First-principles data

diffusion Monte Carlo on cohesion (with LDA's fixed nodes) gives GaAsSe (space group #6) a cohesive energy by diffusion Monte Carlo of 3.24 eV per atom.